Computed values

Fe6CoNi (R-3m) | r²SCAN | local magnetic moment on Co: 1.94 μB | local magnetic moment on Ni: 1.07 μB